Calculated properties

Within MS0, TaPCl in Cm is found to have a density of states within about 0.2 eV of the Fermi level of 0.281 states/eV per atom.

Within r2SCAN, LaAuZn2Si in Imm2 (-1.2% [100] uniaxial strain) is found to have a density of states within about 0.2 eV of the Fermi level of 0.334 states/eV per atom, an energy relative to the unstrained cell of 0.975 meV/atom and a uniaxial stress, positive in tension of -1.223 GPa.